DFT results

Q: What does r2SCAN give for Ag3CoZr4 [P4/mmm, No. 123]?
A: The lattice constant a is 3.080 angstrom, the lattice parameter c is 15.99 angstrom, the ρ_calc is 8.177 g/cm^3, the mean nearest-neighbour distance is 2.916 angstrom and the average bond length from Zr to its 12 closest atoms is 3.000 angstrom.

Task: estimate the r2SCAN result for Sr3Zn2Sn2 [Immm].
Answer: lattice constant a 4.601 angstrom, unit-cell parameter b 4.880 angstrom and lattice parameter c 19.32 angstrom

Q: What does r2SCAN give for Ti substituting for Zr in ZrNbAl4 [F-43m] (1 in 4)?
A: The lattice constant a is 7.332 angstrom, the mean distance between the dopant and its 16 nearest neighbours is 3.053 angstrom and the ΔV_atom/V_atom is -1.271 %.

Task: estimate the r2SCAN result for a Ga-for-Zn substitution (Ga_Zn) in wurtzstannite SnZnCu2S4 (1 in every 4 substituted).
Answer: lattice constant a 7.679 angstrom, unit-cell parameter b 6.613 angstrom, lattice parameter c 6.306 angstrom, mean distance between the dopant and its 4 nearest neighbours 2.303 angstrom and ΔV_atom/V_atom 0.940 %

Q: What does r2SCAN give for Rh2CaBa3O9 [P-3m1, No. 164]?
A: The lattice constant a is 5.802 angstrom and the lattice parameter c is 7.158 angstrom.

Q: What does PBEsol give for a Li-for-Cu substitution (Li_Cu) in quadruple perovskite Cu3Mn4CeO12 (1 in every 6 substituted)?
A: The lattice constant a is 7.191 angstrom, the mean distance between the dopant and its 4 nearest neighbours is 1.993 angstrom and the ΔV_atom/V_atom is -0.797 %.

Q: What does r2SCAN give for AgPd2Y4 [R-3m, No. 166]?
A: The lattice constant a is 4.973 angstrom, the lattice parameter c is 24.14 angstrom, the ρ_calc is 6.518 g/cm^3, the mean nearest-neighbour distance is 2.988 angstrom and the closest atom–atom distance is 2.955 angstrom.

Q: What does r2SCAN give for an As-for-Sn substitution (As_Sn) (site 2 of 3) in Sn7Pd5 [I4mm, No. 107] (1 in every 21 substituted)?
A: The lattice constant a is 8.716 angstrom, the lattice parameter c is 6.623 angstrom, the mean distance between the dopant and its 10 nearest neighbours is 3.005 angstrom and the ΔV_atom/V_atom is -0.626 %.